First-principles data

## CaZnO2 [Pnma]
TM results
remark: doubtful: it includes the strain energy of another functional's geometry
enthalpy of formation: -2.24 eV per atom